Calculated properties

r²SCAN+rVV10 predicts that the reaction SnH* + F* + H2(g) → SnH2* + HF(g) at a top Sn atom (originally bonded to 5 O and 1 F) on fluorinated (110) surface of rutile SnO₂ bearing 9.3 F atoms per nm² (1.29 nm² cell) (remark: not checked against measurements; a state may be metastable; sensitive to the slab's thickness) has a ΔE of ligand uptake of 2.58 eV.
HSE06-D3(BJ)//r²SCAN+rVV10 predicts that the reaction Fe(acac)2* + Hacac(g) → Fe(acac)3* + H* (on O) at a top Fe atom (originally bonded to 5 O) on bare (011̄2) face of alpha-phase Fe₂O₃ (1.35 nm² cell) (remark: not checked against measurements; a state may be metastable; crowded by its periodic images) has a ΔE of ligand uptake of -1.68 eV.
r²SCAN+rVV10 gives the reaction Zr* + F* + Hhfac(g) → Zr(hfac)* + HF(g) at a top Zr atom (originally bonded to 6 F) on β-ZrF₄(1̄11) surface (1.80 nm² cell) (remark: not checked against measurements) a ΔE of ligand uptake of -0.15 eV.
rev-vdW-DF2//r²SCAN+rVV10 gives the reaction Cu(OCH3)* + Cl* + CH3OH(g) → Cu(OCH3)2* + HCl(g) at a top Cu atom (originally bonded to 4 Cl) on CuCl2(001) (1.67 nm² cell) (remark: not checked against measurements; a lower magnetic state may exist; a state may be metastable; its electronic state is in doubt) a ΔE of ligand uptake of 0.46 eV.
RPBE//r²SCAN+rVV10 predicts that the reaction Co* + Cl* + Hacac(g) → Co(acac)* + HCl(g) at the added Co atom (originally bonded to 4 Cl) on CoCl2(10-14) with one added CoCl2 unit (1.49 nm² cell) (remark: not checked against measurements; its electronic state is in doubt) has a ΔE of ligand uptake of -0.06 eV.
HSE06-D3(BJ)//r²SCAN+rVV10 predicts that the reaction Zr(NMe2)2* + F* + HNMe2(g) → Zr(NMe2)3* + HF(g) at a top Zr atom (originally bonded to already come out onto the surface, 6.4 Å from its site, and has 6 F) on fluorinated monoclinic ZrO2(-111), with 18.0 F per nm² (in a rebuilt form of the surface, 1.33 nm² cell) (remark: not checked against measurements; includes a rearrangement of the surface; the surface has many rebuilt forms, and lower ones may exist; the surface is metastable, as it has a lower form) has a ΔE of ligand uptake of 1.32 eV.
ωB97M-V//r²SCAN+rVV10 gives the reaction HfH* + F* + H2(g) → HfH2* + HF(g) at a top Hf atom (originally bonded to 5 F and 1 O) on am-HfO₂ with 6.7 F per nm² of surface (1.19 nm² cell) (remark: not checked against measurements; one patch of a glass that a learned potential made; the surface is metastable, as it has a lower form) a ΔE of ligand uptake of 2.01 eV.
ωB97M-V//r²SCAN+rVV10 gives the reaction Zr(py)* + pyridine(g) → Zr(py)2* (py = pyridine) at a top Zr atom (originally bonded to 6 F) on β-ZrF₄(100) surface (1.54 nm² cell) (remark: not checked against measurements; a state may be metastable) a ΔE of ligand uptake of -1.18 eV.